Calculations on the Y6Sb5Se (010) surface in C2/m (film 12.8 angstroms in thickness) with r2SCAN+SOC yield a density of states N(E) averaged over approximately EF ± 0.2 eV of 0.295 states/eV per atom. Calculations on a Mn atom occupying a B lattice site in boron nitride (BN) in F-43m (on 1 of 27 sublattice sites) with mBEEF (remark: doubtful: differences from other cells or methods may come from unequal k-meshes, smearings or other settings) yield a maximum spin magnetic moment on a single atom of 3.509 μB. Calculations on the Y2SnTe4 (001) surface in C2/m (film 13.5 angstroms in thickness) with PET-MAD-S 1.6 (machine-learned potential) yield a surface formation energy of 0.9 J/m². Calculations on Cs2MgCdSbAs in I212121 with rev-vdW-DF2 (remark: doubtful: it includes the strain energy of another functional's geometry) yield an energy of mixing ΔE_mix (reference states: Cs2MgCdAs2 and Cs2MgCdSb2, both in space group P-4m2) of 9.583 meV atom⁻¹. Calculations on Ti4Al3 in P63/m with DFT (r2SCAN) yield a formation energy from the elements of -0.4 eV/atom. With PBEsol+DMFT, we obtain for a neutral Au vacancy in Ti3AuH3 in Pm-3n (28-atom cell) a highest long-lived on-site d-electron moment in the paramagnetic (PM) phase of 0.254 μB and a max. instantaneous d moment of 1.670 μB. With DFT (r2SCAN), we obtain for Pb4Sn4S4Te3Se in Cm (remark: doubtful: the cells may differ in a second way, such as a distortion that only some of them made, so their differences needn't come from the stated change) a mass density of 6.671 g/cm3, an average nearest-neighbour interatomic distance of 2.857 Å, a Se–neighbour distance averaged over the 6 closest atoms of 3.102 Å and a Te–neighbour distance averaged over the 6 closest atoms of 3.213 Å. Calculations on the (11-20) surface of NaZrS2 in R-3m (7.2 Å film) with DFT (LDA) yield an E_vac − EF of 3.8 eV. With PET-MAD-S 1.6 (machine-learned potential), we obtain for YZn4Ga2 in Cmmm a formation energy from the elements of -0.4 eV/atom. With r2SCAN+rVV10, we obtain for VRhMn2Se8 in P-1 a net magnetization of 0.5 μ_B/atom. Calculations on ordered RuAl0.5Ga1.5 in C2 with optB88-vdW (remark: doubtful: it includes the strain energy of another functional's geometry) yield an energy of mixing ΔE_mix (reference states: RuAl2 and RuGa2, both in space group Fddd) of -3.195 meV atom⁻¹. With hybrid DFT (HSE06), we obtain for the (010) surface of CdZn4Se4Te in Imm2 (8.2 Å film) a calculated energy gap of 1.9 eV. With DFT-PBEsol, we obtain for Si8GeCSn6 in Cm a density of states N(E) averaged over approximately EF ± 0.4 eV of 0.135 states/eV per atom and an energy of mixing ΔE_mix (reference states: Si4GeSn3 and Si4CSn3, both in space group P3m1) of -6.118 meV atom⁻¹. With PET-OMat-S (machine-learned potential), we obtain for HgMg2ZnTe4 in Pmm2 a bulk modulus of 36 GPa. With r2SCAN+D3(BJ), we obtain for a free-standing 2D crystal of RhTeBr in P3m1 (4 layers thick) an average nearest-neighbour interatomic distance of 2.598 Å, a thickness between the outermost atoms of 21.73 Å and a mean layer spacing of 6.263 Å. With hybrid DFT (HSE06), we obtain for the SrNbO3 (11-20) surface in R-3c (film 11.4 angstroms in thickness) a density of states N(E) averaged over approximately EF ± 0.2 eV of 0.274 states/eV per atom. Calculations on In2CrTeO8 in Cmmm with DFT (r2SCAN) yield a maximum spin magnetic moment on a single atom of 1.829 μB. Calculations on CsKMg2Sb2 in P4mm with DFT (r2SCAN) yield a bulk modulus of 19 GPa. Calculations on the neutral Sr vacancy in Sr2MoAlO6 in Fm-3m (40-atom supercell, elemental reference states) with DFT-PBEsol yield an E_form of 4.1 eV. With Stillinger-Weber (force field), we obtain for HgZn4S3Te2 in Cm a min. optical phonon freq. at Γ (imag. as negative) of 59.18 cm-1. Calculations on HfZrTi2Mn2Ru2 in P-4m2 with WC (remark: doubtful: it includes the strain energy of another functional's geometry) yield an energy of mixing ΔE_mix (reference states: ZrTiMnRu and HfTiMnRu, both in space group F-43m) of 0.087 meV atom⁻¹. With r2SCAN+rVV10, we obtain for a neutral N interstitial in PdZn3 in C2/m (32-atom cell, Pd-rich) (remark: doubtful) an E_form of 1.7 eV. Calculations on antimony oxysulfide (Sb2OS2) in Cmc21 with rSCAN (remark: doubtful: it includes the strain energy of another functional's geometry) yield a formation energy from the elements of -0.6 eV/atom. Calculations on a neutral La vacancy in LaRh2B2N in I4/mmm (30-atom cell) with SG4 yield a density of states N(E) averaged over approximately EF ± 0.4 eV of 0.239 states/eV per atom. Calculations on a free-standing 2D crystal of Sn2PtS4Se2 in Cm (1 layer thick) with HSE06+D3 yield an average nearest-neighbour interatomic distance of 2.486 Å, a thickness between the outermost atoms of 3.067 Å, a cell length a of 3.654 Å and a lattice parameter b of 18.87 Å. Calculations on the (0001) surface of La2Pd6Al in R-3m (17.4 Å film) with vdW-DF-C09 yield a density of states N(E) averaged over approximately EF ± 0.2 eV of 0.319 states/eV per atom. Calculations on a free-standing 2D crystal of In3GaTeSe3 in Pm (1 layer thick) with HSE06+D3(BJ) yield a calculated energy gap of 2.4 eV. Calculations on NbV2Cr21 in C2/m with DFT-PBEsol yield a polycrystalline longitudinal sound velocity of 7.428 km s⁻¹, a S-wave velocity of the polycrystalline material of 3.926 km s⁻¹ and an elastic Debye temperature θD of 578.3 K. Calculations on a Pb atom occupying a Ge lattice site (site 3 of 3) in K2Cu3Ge5O14 in P-1 (on 1 of 5 sublattice sites) with hybrid DFT (HSE06) (remark: doubtful: it includes the strain energy of another functional's geometry) yield an energy of substitution of 3.9 eV. With r2SCAN+rVV10, we obtain for the ordered In0.5Ga0.5S (010) surface in P21/m (film 5.5 angstroms in thickness) an ionization potential (IP) of 5.2 eV. With DFT-PBEsol, we obtain for CsCaSbCl6 in P312 a calculated energy gap of 3.5 eV. Calculations on a neutral Mg-on-Se antisite defect (site 2 of 2) in MgMnSe2O8 in I-4m2 (36-atom supercell, elemental reference states) with DFT (r2SCAN) yield an E_form of -1.5 eV.